crystal & symmetry & system & method & Bader charge of Ca at the site nearest the fault plane [e] & nearest-neighbour distance of Ca at the site closest to the fault plane [angstrom] & calcium Bader net charge away from the fault (bulk-like site) [e] & Ca nearest-neighbour distance far from the fault plane [angstrom] & relaxation volume far from the fault [Å^3] \\
\hline
W & Im-3m & Ca on W's site at the coherent twin boundary on (112) & r2SCAN & 1.10 & 2.828 & 1.07 & 2.809 & 5.2 \\